We ran r²SCAN on a (101) slab of NbAl3 (niobium trialuminide) (space group No. 139) (tI8 D0₂₂, stepped surface, 17.5 Å slab, 5.07 Å × 7.42 Å cell, interaxial angle 73°, Al atom whose height is 0.75 Å below the outermost atom) (remark: r2SCAN probably overstates the clean faces' magnetism) and found that its Bader effective charge Q is 0.11 e, its nearest-neighbour Al-Al distance is 2.67 Å and its atomic moment μ_at is 0.00 μ_B.